Calculated properties

Q: What does r2SCAN+rVV10 give for the band of the Si-O stretch of OH bonded to Si (mixed with the motion of the slab's own bonds; the lower in wavenumber of 2 such; one mode per cell) at the reacting site before the step O-HfCl3* + H2O → O-HfCl2(OH)* + HCl (earlier: HfCl4 binds at O-H and loses Cl as HCl) on hydroxylated (101) face of α-cristobalite SiO2 with 4.9 OH nm⁻² present as single silanols (1.6 nm² supercell) (remark: such values missed their lab check in r2SCAN+rVV10)?
A: The harmonic wavenumber is 929 cm^-1 and the harmonic frequency of the deuterated isotopologue (D replacing H) is 908 cm^-1.

Task: estimate the rev-vdW-DF2 result for the band of the skeletal bend at C bonded to C and two O (mixed with the skeletal bend at C bonded to C and three F; one mode per cell) at the reacting site after the step OH* + CF3COOH → O2CCF3* + H2O on hydroxylated m-HfO2(-111) with 2.3 terminal and 2.3 bridging OH groups per nm² (1.3 nm² supercell) (remark: such values missed their lab check in r2SCAN+rVV10; the product may have lower forms).
Answer: harmonic wavenumber 769 cm^-1

Q: What does r2SCAN give for Al_Ga–N_i in GaN (charge +3, C3v symmetry, local vibrational mode: the 2nd highest of 6, 2-fold degenerate) (remark: may lie within the host's longitudinal optical band)?
A: The harmonic wavenumber is 771 cm^-1 and the harmonic mode frequency ω (72-site supercell, Brillouin zone sampled at one point) is 784 cm^-1.

Task: estimate the RPBE at r2SCAN's lattice result for Si on As's site next to a vacancy of As in zinc-blende GaAs (F-43m) (charge +2, Cs symmetry, local vibrational mode: the highest of 3, mainly a stretch of Ga-Si).
Answer: harmonic mode frequency ω (64-site supercell, Brillouin zone sampled at one point) 424 cm^-1